DFT results

HSE gives the (101) surface plane of tetragonal TaIr2 (I4_1/amd) (film thickness 7.7 Å) an E_vac − EF of 4.54 eV.
HSEsol predicts that the (110) surface plane of tetragonal MnAuAg (I4mm) (film thickness 9.4 Å) has a calculated energy band gap of 0.00 eV.